Computed values

adsorbed cyclo-CH(SiCl3)CHCHCHCH on hexagonal MoSi2(10-11) with Si termination
functional: rev-vdW-DF2
ΔZPE_ads: 0.02 eV
net Bader charge of the adsorbate: -1.19 e
work-function difference between the surface with and without the adsorbate, one adsorbate per 1.07 nm²: -0.12 eV
highest-frequency harmonic mode of the adsorbate: 3107 1/cm